Calculated properties

With SevenNet-l3i5+D3(BJ) (machine-learned potential), we obtain for Sn$_{2}$LaTaO$_{6}$ in C2/m, #12 (remark: without LO-TO splitting) a highest optical phonon frequency at Γ of 740 1/cm.
Calculations on rock-salt BaO in Fm-3m, #225 with TPSS yield a calculated minimum vertical band gap of 2.148 eV. In experiments on it, the smallest direct gap is 3.98 eV (NaCl type, single crystal, 2 K, direct gap at X point).